Computed values

When an aluminum–vacancy defect pair (Al_{Ge}–v_{O}) in tetragonal GeO2 (charge 0, spin 1/2, about C2v symmetry, nucleus: Al with 5 O at 1.77 to 1.86 Å, part of the defect, 3.72 Å from the atom with the most spin) is calculated with HSE06 (remark: this charge is never the stable one), the ²⁷Al CQ is 5.88 MHz, the η is 0.81, the N↑ − N↓ in the atom's Voronoi cell is 0.035 electrons, the atomic p spin population ρp (PAW sphere) is 0.001 electrons and the Nd↑ − Nd↓ in the atom's PAW sphere is 0.001 electrons.
We ran rev-vdW-DF2 on a bilayer of WSSe (Se-W-S from the bottom) on WSSe (S-W-Se from the bottom) in AbA BcB stacking (at +2% biaxial strain, sites lettered from the bottom, anions in capitals) (remark: not checked against measurements) and found that its electrostatic potential of the top vacuum region relative to the bottom one is -47.4 mV, its interlayer shear mode (SM) frequency for rigid layers is 15.7 cm⁻¹, its rigid-layer LBM frequency is 27.0 cm⁻¹, its valence-band splitting Δv(K) between the two highest bands is 59 meV and its electrostatic potential offset Δφ of the upper layer relative to the lower (averaged over atomic positions) is -46.0 mV.